First-principles data

r2SCAN+rVV10 predicts that a free-standing (011) film of 8 cation layers cut from polar orthorhombic (Pca21) Hf0.5Zr0.5O2 (polar axis c, Hf and Zr in alternate planes, at +3% biaxial strain, with 1 × (OH⁻ added on the positive face and H⁺ added on the negative face) per 40 Å² cell) (remark: not checked against measurements) has an average bond distance in metal layer 7 counting from the positively polarised surface of 2.159 Å and an average bond distance in metal layer 8 counting from the positively polarised surface of 2.094 Å.
r2SCAN+rVV10 gives a freestanding HfO2 membrane with (101) faces and 8 cation layers, derived from the polar oIII polymorph (Pca2_1) (polar axis c, with 2 × (OH⁻ added on the positive face and H⁺ added on the negative face) per 36 Å² cell) (remark: not checked against measurements) an average bond distance in metal layer 7 counting from the positively polarised surface of 2.118 Å and an average bond distance in metal layer 8 counting from the positively polarised surface of 2.071 Å.
r2SCAN+rVV10 predicts that a free-standing (-111) slab of monoclinic (P21/c) ZrO2 with 8 cation layers (with 4 H2O taken up on each face per 44 Å² cell) (remark: not checked against measurements; some molecules are loosely bound and turn easily; sensitive to the arrangement of H) has a layer-averaged bond length for cation layer 7 (layer 1 at the face with the higher vacuum level) of 2.142 Å and a layer-averaged bond length for cation layer 8 (layer 1 at the face with the higher vacuum level) of 2.150 Å.